Relaxed structures from a DFT study of O on Sb's site at the Al core of the 90° Shockley partial in AlSb (F-43m)

They can include metastable forms and reference structures, such as a clean host or a free molecule. Learned potentials proposed many of the starting structures, and made any amorphous part.

The defect in the dipole's cell (Al288OSb287, charge -1), relaxed in r2SCAN:
576
Lattice="21.3824 -21.4636 0.0156 23.9224 21.4636 -0.0279 0 0 17.4789" pbc="T T T"
Sb 22.27 -18.345 0.041
Al 24.769 -17.445 0.047
Sb 24.639 -14.771 0.035
Sb 17.07 -14.747 0.029
Al 19.597 -13.853 0.033
Al 27.122 -13.835 0.026
Sb 11.958 -11.177 0.03
Sb 19.561 -11.169 0.021
Sb 27.081 -11.18 0.017
Al 14.492 -10.25 0.008
Al 22.087 -10.28 0.019
Sb 29.582 -7.677 -0.001
Sb 22.122 -7.602 0.01
Al 32.087 -6.839 0.016
Al 17.091 -6.686 0.002
Al 24.646 -6.703 0.007
Al 9.39 -6.633 0.024
Sb 32.118 -4.209 0.013
Sb 39.425 -4.062 0.043
Sb 24.773 -4.026 -0.001
Sb 9.317 -3.938 0.034
Al 4.171 -3.127 0.028
Sb 34.183 -0.662 0.005
Sb 41.555 -0.459 0.027
Sb 38.583 3.08 0.03
Al 25.571 4.03 -0.009
Al 41.098 4.03 0.017
Sb 10.824 6.543 0.041
Sb 33.336 6.614 0.02
Sb 25.695 6.71 -0.006
Sb 18.207 6.769 -0.01
Al 20.713 7.64 -0.008
Al 28.238 7.594 0.001
Al 35.873 7.567 0.014
Sb 20.725 10.3 -0.003
Sb 28.276 10.282 0.001
Al 15.721 11.134 0.011
Al 23.233 11.194 -0.006
Al 30.812 11.182 0.014
Sb 15.68 13.79 0.048
Sb 23.185 13.866 -0.005
Sb 30.79 13.876 0.004
Al 18.154 14.736 0.009
Al 25.697 14.758 -0.004
Sb 25.581 17.433 -0.007
Al 20.512 18.334 0.006
Al 34.575 -3.26 0.085
Sb 3.791 -0.461 0.121
Al 1.238 0.444 0.052
Al 8.685 0.423 0.118
Al 38.981 0.391 0.132
Sb 8.586 3.119 0.138
Al 11.198 3.831 0.147
Al 33.318 3.888 0.052
Al 15.154 0.749 0.274
Al 12.773 1.178 1.232
O 12.448 3.088 1.314
Al 14.044 3.918 1.843
Sb 13.329 -3.853 2.04
Al 13.256 -6.572 2.131
Al 15.973 -3.06 2.147
Al 26.431 0.46 2.131
Al 7.11 4.09 2.146
Sb 14.337 6.603 2.144
Al 9.487 7.601 2.097
Sb 18.497 -18.326 2.217
Al 21.006 -17.426 2.221
Sb 20.878 -14.75 2.214
Sb 28.374 -14.725 2.199
Al 15.755 -13.884 2.214
Al 23.388 -13.858 2.213
Sb 15.75 -11.176 2.199
Sb 23.343 -11.184 2.202
Sb 30.847 -11.209 2.166
Al 33.361 -10.358 2.174
Al 18.29 -10.276 2.207
Al 25.85 -10.282 2.202
Al 10.697 -10.228 2.216
Sb 33.343 -7.721 2.181
Sb 18.33 -7.586 2.203
Sb 25.874 -7.613 2.192
Sb 10.709 -7.505 2.206
Al 35.812 -6.767 2.241
Al 20.874 -6.703 2.196
Al 28.388 -6.734 2.181
Sb 28.482 -4.061 2.175
Sb 5.489 -4.001 2.218
Sb 21.005 -4.023 2.194
Al 30.992 -3.178 2.173
Al 23.551 -3.117 2.182
Al 38.214 -3.057 2.22
Sb 31.33 -0.51 2.16
Sb 37.572 -0.475 2.218
Sb 16.508 -0.435 2.238
Sb 23.874 -0.448 2.176
Al 19.014 0.442 2.193
Al 42.807 0.464 2.181
Sb 4.654 3.112 2.208
Sb 19.278 3.117 2.165
Sb 26.833 3.124 2.17
Al 37.204 3.881 2.213
Al 21.797 4.028 2.178
Al 29.427 3.984 2.171
Sb 37.143 6.611 2.193
Sb 21.924 6.703 2.173
Sb 29.511 6.68 2.181
Al 16.874 7.515 2.167
Al 32.075 7.544 2.212
Al 24.444 7.61 2.178
Sb 16.927 10.194 2.185
Sb 24.483 10.289 2.18
Sb 32.098 10.263 2.196
Al 19.429 11.134 2.177
Al 27.008 11.189 2.183
Sb 19.403 13.811 2.18
Sb 26.979 13.871 2.183
Al 21.9 14.73 2.179
Al 29.505 14.781 2.189
Sb 21.789 17.404 2.174
Al 24.278 18.317 2.177
Sb 23.945 20.992 2.191
Sb 35.782 -4.109 2.293
Al 8.011 -3.047 2.257
Al 5.104 0.448 2.282
Sb 34.578 2.974 2.267
Al 33.954 0.331 2.426
Sb 7.702 -0.378 2.454
Sb 12.663 -0.16 3.778
Sb 15.337 3.121 4.132
Al 12.119 -2.835 4.201
Al 39.068 0.415 4.2
Sb 14.504 -7.505 4.343
Sb 32.092 -4.259 4.337
Sb 27.572 -0.465 4.343
Al 30.086 0.433 4.272
Al 17.911 4.003 4.266
Sb 18.134 6.666 4.343
Sb 10.71 6.908 4.349
Al 13.258 7.628 4.347
Al 20.653 7.577 4.346
Sb 22.275 -18.337 4.405
Al 24.774 -17.434 4.406
Sb 24.637 -14.764 4.401
Sb 17.082 -14.747 4.391
Al 19.606 -13.855 4.396
Al 27.129 -13.862 4.399
Sb 11.96 -11.182 4.393
Sb 19.57 -11.175 4.386
Sb 27.082 -11.201 4.385
Al 22.094 -10.285 4.387
Al 29.588 -10.339 4.356
Al 14.485 -10.223 4.374
Sb 29.58 -7.687 4.361
Sb 22.129 -7.609 4.377
Al 32.098 -6.887 4.359
Al 17.07 -6.651 4.383
Al 24.649 -6.705 4.375
Al 9.455 -6.53 4.396
Sb 39.467 -4.066 4.362
Sb 17.166 -3.961 4.385
Sb 24.772 -4.032 4.365
Sb 9.479 -3.786 4.4
Al 4.141 -3.14 4.395
Al 19.757 -3.108 4.375
Al 27.297 -3.137 4.356
Sb 3.78 -0.466 4.404
Sb 41.625 -0.455 4.365
Sb 20.116 -0.443 4.436
Al 15.194 0.447 4.373
Al 1.252 0.454 4.384
Al 22.675 0.456 4.387
Sb 23.03 3.123 4.356
Sb 30.673 3.072 4.379
Sb 38.604 3.088 4.377
Sb 8.194 3.208 4.398
Al 33.321 3.879 4.449
Al 25.578 4.031 4.352
Al 41.115 4.035 4.368
Sb 33.335 6.606 4.417
Sb 25.704 6.714 4.358
Al 28.247 7.61 4.358
Al 35.877 7.56 4.376
Sb 20.694 10.25 4.354
Sb 13.221 10.273 4.354
Sb 28.295 10.304 4.363
Al 15.727 11.139 4.365
Al 23.205 11.164 4.36
Al 30.835 11.221 4.37
Sb 15.698 13.791 4.38
Sb 23.169 13.84 4.362
Sb 30.843 13.933 4.367
Al 18.174 14.733 4.363
Al 25.68 14.74 4.365
Sb 25.559 17.415 4.364
Al 20.549 18.335 4.361
Al 34.526 -3.308 4.514
Al 8.798 0.617 4.761
Al 10.44 4.394 4.872
Sb 34.084 -0.685 5.005
Al 11.155 0.654 5.81
Sb 31.428 -0.66 6.29
Al 14.406 4.066 6.442
Al 13.241 -6.543 6.521
Sb 28.465 -4.091 6.545
Sb 21.02 -4.028 6.546
Sb 13.279 -3.807 6.479
Al 30.984 -3.283 6.512
Al 38.245 -3.165 6.547
Sb 38.015 -0.48 6.462
Al 26.437 0.472 6.541
Al 42.845 0.471 6.538
Sb 19.177 3.118 6.468
Sb 26.82 3.135 6.541
Al 21.733 4.011 6.504
Al 29.394 4.021 6.533
Sb 14.44 6.719 6.532
Sb 21.899 6.69 6.531
Sb 29.498 6.706 6.55
Al 16.948 7.594 6.536
Al 24.428 7.592 6.537
Sb 16.963 10.254 6.548
Sb 24.47 10.272 6.544
Al 19.466 11.153 6.541
Al 26.997 11.167 6.547
Sb 19.431 13.818 6.535
Sb 26.962 13.848 6.549
Al 21.92 14.746 6.549
Al 29.486 14.749 6.547
Sb 21.81 17.42 6.546
Sb 18.488 -18.325 6.588
Al 21.003 -17.43 6.594
Sb 20.875 -14.752 6.587
Sb 28.358 -14.72 6.608
Al 23.386 -13.863 6.59
Al 15.804 -13.839 6.574
Sb 23.342 -11.187 6.577
Sb 15.772 -11.146 6.554
Sb 30.83 -11.141 6.57
Al 18.311 -10.267 6.568
Al 25.85 -10.286 6.57
Al 33.357 -10.329 6.561
Al 10.698 -10.231 6.574
Sb 33.346 -7.681 6.565
Sb 18.347 -7.585 6.553
Sb 25.871 -7.619 6.562
Sb 10.707 -7.511 6.573
Al 28.388 -6.756 6.551
Al 35.853 -6.835 6.597
Al 20.889 -6.703 6.561
Sb 35.827 -4.19 6.639
Sb 5.46 -4.037 6.571
Al 7.971 -3.075 6.575
Al 23.565 -3.122 6.552
Al 15.908 -3.022 6.58
Sb 23.91 -0.456 6.555
Al 4.871 0.44 6.643
Al 18.789 0.457 6.594
Sb 4.589 3.119 6.601
Sb 11.928 3.133 6.559
Al 37.311 4.004 6.572
Al 7.047 4.082 6.649
Sb 37.201 6.698 6.562
Al 32.056 7.581 6.569
Al 9.45 7.681 6.59
Sb 32.09 10.288 6.559
Al 24.299 18.333 6.556
Sb 24.008 21.015 6.57
Sb 7.352 -0.459 6.714
Sb 16.17 -0.35 6.726
Sb 34.768 3.066 6.652
Al 35.55 0.475 6.897
Sb 11.146 -0.432 8.316
Al 11.794 -3.032 8.62
Al 30.356 0.44 8.585
Al 14.493 -10.24 8.733
Sb 29.628 -7.603 8.748
Sb 14.525 -7.536 8.688
Al 32.147 -6.752 8.746
Al 17.087 -6.681 8.734
Sb 32.204 -4.08 8.739
Sb 39.484 -4.117 8.716
Sb 17.214 -4.003 8.714
Sb 24.788 -4.023 8.74
Al 19.783 -3.118 8.727
Al 27.323 -3.125 8.73
Sb 20.146 -0.454 8.707
Sb 27.756 -0.461 8.652
Sb 41.679 -0.461 8.735
Al 39.162 0.434 8.656
Al 22.682 0.461 8.717
Sb 22.997 3.13 8.695
Sb 30.706 3.103 8.691
Sb 15.624 3.26 8.664
Al 25.553 4.029 8.715
Al 10.731 4.116 8.745
Al 18.117 4.086 8.699
Sb 33.334 6.65 8.75
Sb 18.202 6.741 8.721
Sb 25.684 6.707 8.728
Sb 10.72 6.766 8.727
Al 13.226 7.618 8.72
Al 20.704 7.625 8.724
Al 28.228 7.587 8.739
Al 35.879 7.578 8.741
Sb 13.22 10.262 8.719
Sb 20.723 10.292 8.732
Sb 28.264 10.273 8.739
Al 15.73 11.124 8.742
Al 23.231 11.186 8.733
Al 30.799 11.168 8.747
Sb 23.186 13.86 8.737
Sb 30.769 13.857 8.74
Al 18.19 14.688 8.722
Al 25.698 14.755 8.739
Sb 25.583 17.431 8.742
Al 20.556 18.32 8.733
Sb 22.259 -18.337 8.792
Al 24.75 -17.43 8.808
Sb 24.639 -14.754 8.782
Sb 17.08 -14.739 8.769
Al 19.61 -13.85 8.776
Al 27.121 -13.814 8.785
Sb 11.96 -11.169 8.764
Sb 19.57 -11.166 8.762
Sb 27.096 -11.153 8.762
Al 22.099 -10.279 8.765
Al 29.601 -10.262 8.762
Sb 22.132 -7.599 8.753
Al 9.367 -6.669 8.764
Al 24.659 -6.702 8.751
Sb 9.276 -3.989 8.771
Al 4.173 -3.128 8.777
Al 8.659 0.422 8.843
Al 1.258 0.455 8.822
Sb 8.302 3.113 8.785
Sb 38.609 3.088 8.766
Al 33.323 3.94 8.775
Al 41.131 4.041 8.759
Sb 15.703 13.774 8.771
Al 34.733 -3.288 8.877
Sb 3.798 -0.459 8.888
Al 15.085 0.674 9.034
Sb 35.282 -0.676 9.338
Al 12.738 0.658 10.153
Sb 37.866 -0.655 10.715
Sb 13.321 -3.894 10.75
Sb 31.331 -0.496 10.847
Al 14.397 4.159 10.834
Sb 28.375 -14.725 10.948
Al 15.756 -13.876 10.949
Sb 15.746 -11.165 10.932
Sb 30.836 -11.177 10.932
Al 18.29 -10.272 10.944
Al 33.352 -10.347 10.918
Sb 33.337 -7.706 10.921
Sb 18.328 -7.58 10.938
Sb 25.89 -7.608 10.937
Sb 10.706 -7.518 10.944
Al 20.874 -6.695 10.933
Al 28.407 -6.726 10.942
Al 13.258 -6.597 10.856
Sb 21.008 -4.013 10.926
Sb 28.507 -4.049 10.922
Al 38.265 -3.294 10.922
Al 31.025 -3.172 10.926
Al 15.966 -3.069 10.885
Al 23.559 -3.109 10.918
Sb 23.92 -0.442 10.898
Al 19.041 0.449 10.934
Al 26.502 0.453 10.862
Al 42.805 0.476 10.944
Sb 19.303 3.123 10.881
Sb 26.833 3.123 10.891
Sb 11.961 3.159 10.863
Al 37.191 3.893 10.934
Al 21.812 4.035 10.901
Al 29.428 3.974 10.912
Al 7.07 4.082 10.948
Sb 37.14 6.619 10.924
Sb 21.928 6.711 10.911
Sb 29.509 6.672 10.916
Sb 14.466 6.795 10.912
Al 9.479 7.641 10.914
Al 16.978 7.618 10.911
Al 24.447 7.613 10.918
Al 32.065 7.558 10.948
Sb 16.982 10.269 10.928
Sb 24.484 10.292 10.922
Sb 32.091 10.269 10.932
Al 19.476 11.175 10.922
Al 27.008 11.188 10.926
Sb 19.427 13.84 10.928
Sb 26.978 13.871 10.928
Al 21.921 14.747 10.924
Al 29.504 14.778 10.933
Sb 21.8 17.418 10.926
Al 24.289 18.33 10.928
Sb 18.513 -18.316 10.971
Al 21.03 -17.42 10.99
Sb 20.886 -14.745 10.963
Al 23.399 -13.857 10.972
Sb 23.355 -11.181 10.95
Al 25.865 -10.28 10.957
Al 10.694 -10.234 10.953
Al 35.842 -6.875 10.996
Sb 5.494 -4 10.968
Al 8.019 -3.049 11.001
Sb 16.549 -0.449 10.961
Al 5.114 0.456 11.042
Sb 34.541 3.046 11.006
Sb 4.62 3.112 10.974
Sb 23.945 21.004 10.958
Sb 35.815 -4.239 11.079
Sb 7.714 -0.374 11.195
Al 33.815 0.448 11.218
Sb 12.782 -0.421 12.672
Al 12.163 -3.012 12.999
Sb 15.595 3.105 12.968
Sb 17.067 -14.752 13.132
Al 19.597 -13.859 13.139
Sb 11.961 -11.179 13.133
Sb 19.565 -11.176 13.125
Sb 27.095 -11.21 13.14
Al 29.608 -10.361 13.15
Al 22.091 -10.284 13.127
Al 14.485 -10.219 13.114
Sb 29.59 -7.698 13.127
Sb 22.129 -7.605 13.112
Sb 14.501 -7.503 13.086
Al 32.098 -6.865 13.107
Al 17.068 -6.652 13.122
Al 24.65 -6.699 13.113
Al 9.452 -6.548 13.136
Sb 32.108 -4.23 13.098
Sb 17.166 -3.962 13.122
Sb 24.782 -4.024 13.098
Sb 9.484 -3.814 13.145
Al 4.148 -3.131 13.146
Al 19.758 -3.103 13.109
Al 27.31 -3.12 13.101
Sb 27.643 -0.454 13.089
Sb 41.492 -0.456 13.057
Al 15.282 0.423 13.119
Al 30.202 0.399 13.087
Al 38.895 0.439 13.055
Al 22.707 0.458 13.114
Sb 23.045 3.127 13.084
Sb 30.677 3.069 13.124
Sb 38.564 3.109 13.112
Al 18.085 4.019 13.064
Al 25.591 4.026 13.088
Al 41.104 4.026 13.109
Al 10.756 4.123 13.066
Sb 18.182 6.691 13.093
Sb 25.708 6.711 13.096
Sb 10.746 6.768 13.072
Al 20.686 7.601 13.098
Al 28.251 7.601 13.101
Al 35.876 7.566 13.118
Al 13.236 7.651 13.094
Sb 13.219 10.291 13.098
Sb 20.712 10.274 13.107
Sb 28.295 10.296 13.104
Al 15.736 11.119 13.12
Al 23.22 11.179 13.108
Al 30.833 11.213 13.114
Sb 23.175 13.854 13.113
Sb 30.84 13.923 13.109
Al 18.178 14.715 13.122
Al 25.685 14.75 13.112
Sb 25.564 17.425 13.115
Al 20.534 18.339 13.104
Sb 22.308 -18.33 13.178
Al 24.821 -17.438 13.206
Sb 24.655 -14.768 13.159
Al 27.155 -13.876 13.161
Sb 39.463 -4.084 13.157
Al 34.557 -3.295 13.237
Sb 3.783 -0.458 13.167
Sb 20.146 -0.44 13.171
Al 1.247 0.457 13.154
Sb 8.273 3.252 13.156
Al 33.296 3.935 13.202
Sb 33.325 6.644 13.157
Sb 15.709 13.759 13.157
Al 8.845 0.659 13.467
Sb 34.133 -0.68 13.586
Al 11.208 0.639 14.525
Al 14.465 4.051 15.148
Sb 31.481 -0.65 15.191
Sb 11.994 3.133 15.187
Sb 18.467 -18.332 15.33
Al 20.99 -17.439 15.338
Sb 20.866 -14.759 15.328
Al 23.38 -13.868 15.331
Al 15.797 -13.836 15.318
Sb 30.865 -11.276 15.331
Sb 23.335 -11.191 15.315
Sb 15.767 -11.142 15.296
Al 18.306 -10.265 15.308
Al 25.844 -10.29 15.309
Al 33.345 -10.34 15.299
Al 10.698 -10.237 15.32
Sb 33.324 -7.699 15.308
Sb 18.345 -7.584 15.292
Sb 25.865 -7.62 15.299
Sb 10.709 -7.518 15.318
Al 35.827 -6.842 15.347
Al 20.886 -6.701 15.296
Al 28.38 -6.748 15.296
Al 13.252 -6.578 15.295
Sb 28.46 -4.08 15.29
Sb 5.48 -4.028 15.314
Sb 21.021 -4.026 15.28
Sb 13.304 -3.861 15.29
Al 30.984 -3.269 15.289
Al 38.188 -3.175 15.329
Al 7.992 -3.059 15.317
Al 23.566 -3.118 15.285
Al 15.922 -3.032 15.328
Sb 23.922 -0.454 15.289
Sb 37.922 -0.497 15.318
Al 18.832 0.455 15.342
Al 26.453 0.468 15.278
Al 42.717 0.451 15.288
Sb 19.281 3.113 15.262
Sb 26.824 3.133 15.285
Al 21.806 4.017 15.268
Al 29.402 4.006 15.292
Al 37.279 4.014 15.331
Sb 14.454 6.715 15.254
Sb 21.92 6.698 15.283
Sb 29.502 6.696 15.294
Sb 37.196 6.704 15.304
Al 9.549 7.506 15.335
Al 16.955 7.596 15.273
Al 24.445 7.599 15.282
Al 32.056 7.579 15.329
Sb 16.97 10.254 15.305
Sb 24.482 10.279 15.289
Sb 32.09 10.285 15.306
Al 19.465 11.17 15.292
Al 27.007 11.173 15.29
Sb 19.419 13.838 15.31
Sb 26.973 13.854 15.29
Al 21.909 14.76 15.294
Al 29.497 14.757 15.29
Sb 21.786 17.436 15.298
Al 24.279 18.34 15.297
Sb 23.921 21.015 15.3
Sb 28.406 -14.747 15.365
Sb 35.777 -4.202 15.393
Sb 7.409 -0.436 15.437
Al 4.919 0.446 15.387
Sb 4.727 3.13 15.382
Sb 34.745 3.089 15.362
Al 7.233 4.067 15.44
Sb 16.219 -0.36 15.481
Al 35.455 0.485 15.521
Sb 11.213 -0.309 17.099
Al 11.84 -2.946 17.403
Sb 27.69 -0.455 17.435
Al 30.29 0.4 17.383
Sb 15.705 3.311 17.365
Al 13.233 7.617 17.44
Al 29.594 -10.33 17.472
Sb 14.531 -7.548 17.458
Sb 17.223 -4.008 17.463
Al 19.791 -3.126 17.471
Al 27.299 -3.116 17.472
Sb 20.155 -0.464 17.461
Al 22.687 0.459 17.455
Sb 23.022 3.126 17.467
Sb 30.694 3.072 17.454
Al 18.186 4.131 17.451
Sb 13.221 10.256 17.452
